Computed values

Formula, Symmetry, System, Theory, Remark, Result
inverse trirutile Mn₂TeO₆, "P4₂/mnm, tetragonal", -, r²SCAN, -, volume 10.8 A^3/atom
La3YSc4O12, Pm, -, r²SCAN, without LO-TO splitting, highest optical phonon frequency at Γ 668 cm-1
palladium telluride (Pd₃Te₄), "C2/m, monoclinic", -, r²SCAN, -, ΔE_f -0.34 eV/atom
Ta₂C (tantalum hemicarbide), "P-31m, trigonal", (2-1-12) facet, r²SCAN, -, work function Φ 4.04 eV
HfNiBi, F-43m, -, r²SCAN, -, width of the hyperbolic energy window 0.00 eV; metric chroma (C*) 6; lightness in CIE L*a*b* colour space 71.1; redness (a*) -4; b* -5; plasma energy (minimum over polarisation directions) 4.41 eV
sodium platinum selenide (NaPt₂Se₃), "P6₃mc, hexagonal", -, Boltzmann equation in the hybrid HSE06, -, "off-diagonal fraction κ_OD/κ_L at 300 K from phonon Boltzmann transport at the HSE06 level 6.31 %; lattice thermal conductivity anisotropy ratio κ_max/κ_min at 300 K (BTE, HSE06) 10.68; κ_L along the lowest-κ direction at 300 K (HSE06, BTE) 0.32 W/(m K); mean relative phonon linewidth at 300 K (BTE, HSE06) 2.32 %; average lattice thermal conductivity at 300 K (HSE06) 2.38 W/(m K)"
thallium oxide (Tl₃O₄), "Fd-3m, cubic", -, r²SCAN, -, ΔE_f -0.74 eV/atom
Zn₂Sn₂As₃P, "C2, monoclinic", -, G0W0 from r2SCAN, -, electron energy at the onset of rapid impact ionization from G0W0 5.11 eV; calculated G0W0 band gap used for the impact ionization rates 0.96 eV; hole energy at the onset of rapid impact ionization from G₀W₀ 4.0 eV; G0W0 electron lifetime at 15 eV above the CBM 0.51 fs
CaAl4O7, C2/c, temperature: 300, HSE, -, "lattice thermal conductivity along the most conductive direction at 300 K from the Boltzmann transport equation with HSE06 12.23 W/(m K); HSE06-BTE average κ_lat at 300 K with no isotope scattering 9.77 W/(m K); fraction of the scattering of heat-carrying phonons arising from four-phonon (4ph) processes in an HSE06 Boltzmann transport calculation at 300 K 6.9 %; phonon mean-free-path at a normalised accumulated thermal conductivity of 0.5 at 300 K (Peierls–Boltzmann equation, HSE06) 41.6 nm; phonon thermal conductivity along a at 300 K from the BTE with HSE06 force constants 8.90 W/(m K); b-axis lattice thermal conductivity at 300 K (HSE06, phonon BTE) 8.10 W/(m K)"
CaPb3Se4, Cmmm, -, HSEsol, -, ΔE_f -1.00 eV/atom
Sb₃Te₂S, "P-3m1, trigonal", (0001) facet, r2SCAN+rVV10, -, surface energy per unit area 0.16 J/m2
hexagonal YGaO3, P63cm, -, r²SCAN, -, "a-axis lattice thermal conductivity at 300 K (r2SCAN, phonon BTE) 9.53 W/(m K); b-axis lattice thermal conductivity at 300 K from the Boltzmann transport equation with r2SCAN 9.53 W/(m K); lattice contribution to the c-axis thermal conductivity at 300 K from Boltzmann transport theory at the r2SCAN level 14.66 W/(m K); phonon mean free path at 50% cumulative lattice thermal conductivity at 300 K (BTE, r2SCAN) 101.9 nm; direction-averaged phonon thermal conductivity of the isotopically pure crystal at 300 K from the Boltzmann transport equation with r2SCAN 11.35 W/(m K); Γ_4ph/Γ_total of heat-carrying phonons at 300 K (r2SCAN, BTE) 4.0 %"
barium hafnium oxide (Ba₃Hf₂O₇), "I4/mmm, tetragonal", -, PBE0, -, static k value 30.9
alpha-Al₄SiC₄, -, -, r²SCAN, -, "phonon thermal conductivity κ_ph in the direction where it is highest, from the Boltzmann equation with r2SCAN at 300 K 32.24 W/(m K); fraction of bulk lattice thermal conductivity retained at a grain size of 50 nm at 300 K (r2SCAN) 48.2 %"
cubic Rb2GeF6, Fm-3m, (551) surface, r²SCAN, -, surface energy per unit area 0.19 J/m2
sodium copper fluoride (Na₂CuF₄), "P2₁/c, monoclinic", -, r2SCAN+U, -, "thermal-conductivity-weighted median phonon mean free path Λ_50 at 300 K (Boltzmann transport, r2SCAN with Hubbard U) 6.5 nm; four-phonon contribution to the total scattering rate of heat-carrying phonons at 300 K (BTE, r2SCAN+U) 15.7 %"
erbium iridium oxide (Er₅Ir₂O₁₂), "C2/m, monoclinic", -, r²SCAN, -, volume 12.8 A^3/atom
intermetallic SrCa₂Zn₄, "Immm, orthorhombic", -, LDA, -, calculated band-gap energy 0.00 eV
gallium aluminum telluride (Ga₂AlTe₃), "C2/m, monoclinic", -, "HSE06 with spin-orbit coupling where it matters, at 300 K", -, HSE06 hole DOS mass 1.56 m_e
yttrium molybdenum nitride (YMoN₂), "C2/m, monoclinic", -, r²SCAN, -, incompressibility 240 GPa
SrRuO₃ (SRO), "Pnma, orthorhombic", -, "r2SCAN, with independent particles", -, film extinction coefficient at 365 nm 1.48; film RI at 365 nm 2.27
SnNb₂O₆ (tin niobate), "C2/c, monoclinic", (100) facet, r²SCAN, -, ionization energy 5.45 eV
Ni4AlSi3, R3, -, r²SCAN, -, charge-current spin polarization P_j (majority spin positive) 0.00 %; ħω_p (minimum over directions) 3.05 eV; maximum plasma frequency over all directions 3.13 eV; electron mean free path–resistivity product λρ_0 23.4 10⁻¹⁶ Ω m²; best-axis resistivity scaling figure of merit ρ_0 × λ 23.3 10⁻¹⁶ Ω m²; resistivity–mean free path product along the least favorable axis 23.4 10⁻¹⁶ Ω m²
Sr₆CdHf(BO₃)₆, "R-3, rhombohedral", element: Sr, "r2SCAN, harmonic", -, single-axis r.m.s. atomic displacement √⟨u²⟩ of Sr at T = 298 K (r2SCAN meta-GGA) 0.091 Å